First-principles data

According to r²SCAN, fcc Al symmetric tilt Σ5 (310)/[001] GB with Ni solute (lowest-energy interstitial site, one solute atom per 1.01 nm²) (remark: this method missed its lab check; may depend on the cell's size) has a segregation energy from a substitutional site in bulk Al (negative if bound) of -0.93 eV.